First-principles data

RPBE//r2SCAN+rVV10 predicts that the reaction AlH2* + F* → Al vacancy + AlH2F(g) at a top Al atom (originally bonded to 2 O and 2 F) on amorphous Al₂O₃ (7.2 F nm⁻²) (1.11 nm² cell) (remark: not checked against measurements; a state may be metastable; one patch of a glass that a learned potential made; the surface is metastable, as it has a lower form) has an E_des(etch product) of 1.48 eV. RPBE//r2SCAN+rVV10 predicts that the reaction Al(acac)* + 2 F* → Al vacancy + AlF2(acac)(g) at a top Al atom (originally bonded to 5 F) on amorphous AlF3 (1.39 nm² cell) (remark: not checked against measurements; one site of one small amorphous model) has an E_des(etch product) of 1.47 eV. rev-vdW-DF2//r2SCAN+rVV10 gives the reaction Hf(C2H5)* + 3 F* → Hf vacancy + HfF3(C2H5)(g) at a top Hf atom (originally bonded to 5 F and 1 O) on amorphous HfO₂ (6.7 F nm⁻²) (1.19 nm² cell) (remark: not checked against measurements; one patch of a glass that a learned potential made; the surface is metastable, as it has a lower form) an E_des(etch product) of 3.39 eV.